{"compound": "Hf6 Pd7 Zr8", "space_group": "I4/mmm", "method": "DFT (PBEsol)", "computed Eg [eV]": 0.0}
{"compound": "Au1 In1 S2", "space_group": "P4_2/m", "method": "HSE06+D3", "computed Eg [eV]": 3.7}
{"compound": "TiO2", "space_group": "Pmmm", "method": "HSE06 hybrid DFT", "computed Eg [eV]": 2.5, "measured": "TiO2 (phase not stated): band gap = 3.0 eV (298 K)"}
{"compound": "Cl16 Dy7 I8 In1", "space_group": "P2", "method": "optB86b-vdW", "remark": "4f levels left out", "computed Eg [eV]": 2.4}
{"compound": "Ba2 Na2 O6", "space_group": "C2/m", "method": "HSE06 hybrid DFT", "computed Eg [eV]": 4.4}
{"compound": "Cs1 Ga1 In2 Te3 Th3", "space_group": "Cm", "method": "HSE06 hybrid DFT", "computed Eg [eV]": 0.0}
{"compound": "K4 Mg3 Rb2 Se6 Si3 Te6", "space_group": "C2", "method": "HSE06 hybrid DFT", "computed Eg [eV]": 2.8}
{"compound": "Mg2 O8 Sn3", "space_group": "P4_332", "method": "HSE06 hybrid DFT", "computed Eg [eV]": 4.3}
{"compound": "Al1 Mg26 Sb1 Se26", "space_group": "F-43m", "method": "HSEsol", "computed Eg [eV]": 1.8}
{"compound": "K3SbO4", "space_group": "P2/c", "method": "HSE06 hybrid DFT", "computed Eg [eV]": 3.8}
{"compound": "As1 Bi1 Gd1 O18 V5", "space_group": "C2", "method": "HSE06 hybrid DFT", "computed Eg [eV]": 4.0}
{"compound": "La1 O6 Y3", "space_group": "R3", "method": "r2SCAN meta-GGA", "computed Eg [eV]": 4.8}